1. tetragonal MgHgZn$_2$Se$_4$ (space group No. 115), (001) biaxial strain, ε = -3%: HSE06 lowest zone-centre optic mode frequency (negative when imaginary) 28.65 1/cm
2. tetragonal Al$_6$As$_5$Sb (space group No. 115): PET-OMAD-S (machine-learned potential) lowest zone-centre optic mode frequency (negative when imaginary) 53.55 1/cm, directionally averaged lattice thermal conductivity κ$_L$ at 300 K 34.34 W/(m·K), in-plane (⊥ c) lattice thermal conductivity at 300 K 38.73 W/(m·K), c-axis lattice thermal conductivity at 300 K 25.56 W/(m·K), average lattice thermal conductivity of the isotopically pure crystal at 300 K 34.57 W/(m·K)
3. monoclinic ScY$_2$AlN$_4$ (space group No. 10): PBEsol lowest zone-centre optic mode frequency (negative when imaginary) 48.87 1/cm
4. rhombohedral Ni$_4$Au (space group No. 166), P = 4 GPa: CHGNet 0.3.0 (machine-learned potential) lowest zone-centre optic mode frequency (negative when imaginary) 20.85 1/cm
5. cubic AuZnGe (space group No. 216): PBEsol lowest zone-centre optic mode frequency (negative when imaginary) 137.1 1/cm, λ$_e$-ph 0.584, electronic MFP λ$_e$ (T = 300 K) 9.322 nm
6. Li3TaO4 (space group C2/m): PBEsol lowest zone-centre optic mode frequency (negative when imaginary) 102.0 1/cm, average ε$_∞$ 4.018, n$_∞$ (orientational average) 2.004
7. orthorhombic In$_4$NAs$_3$ (space group No. 38), (001) biaxial strain, ε = -2.25%: HSEsol lowest zone-centre optic mode frequency (negative when imaginary) 34.89 1/cm
8. tetragonal CuGeAs$_2$ (space group No. 122): r2SCAN lowest zone-centre optic mode frequency (negative when imaginary) 77.25 1/cm
9. rhombohedral Zr$_3$Sb$_2$ (space group No. 166): r2SCAN lowest zone-centre optic mode frequency (negative when imaginary) 17.59 1/cm
10. tetragonal CaRh$_2$TlGe (space group No. 107), P = 5 GPa: r2SCAN lowest zone-centre optic mode frequency (negative when imaginary) 88.45 1/cm
11. tetragonal Pt$_3$Ni$_2$In (space group No. 123), constrained to the Pt$_3$Ni$_2$Au lattice: PET-OMat-S (machine-learned potential) lowest zone-centre optic mode frequency (negative when imaginary) 51.90 1/cm
12. Mg2AuAg (space group P4/mmm): PET-OMAD-S (machine-learned potential) lowest zone-centre optic mode frequency (negative when imaginary) 50.51 1/cm